Calculated properties

1. hexagonal TaSi2 (space group P6222), solute Os atoms, chemical potentials bounded by the elemental phases or spontaneous vacancy formation, competing compounds not considered: RPBE on r²SCAN geometries (remark: the same calculation in r2SCAN missed its lab check; this route is in doubt) Ta-rich equilibrium activation enthalpy of diffusion via V_Ta, with its most stable site as the zero of energy 8.34 eV, Si-rich equilibrium activation enthalpy of diffusion via V_Ta, with its most stable site as the zero of energy 6.89 eV
2. trigonal Ta2C (space group P-3m1), solute Cr atoms, chemical potentials bounded by the elemental phases or spontaneous vacancy formation, competing compounds not considered: RPBE on r²SCAN geometries (remark: the same calculation in r2SCAN missed its lab check) Ta-rich equilibrium activation enthalpy of diffusion via V_Ta, with its most stable site as the zero of energy 7.93 eV, C-rich equilibrium activation enthalpy of diffusion via V_Ta, with its most stable site as the zero of energy 6.94 eV
3. hexagonal TaN (space group P-6m2), solute Sc atoms, chemical potentials bounded by the elemental phases or spontaneous vacancy formation, competing compounds not considered: PBEsol on r²SCAN geometries (remark: the same calculation in r2SCAN missed its lab check) Ta-rich equilibrium activation enthalpy of diffusion via V_Ta, with its most stable site as the zero of energy 7.00 eV, N-rich equilibrium activation enthalpy of diffusion via V_Ta, with its most stable site as the zero of energy 4.33 eV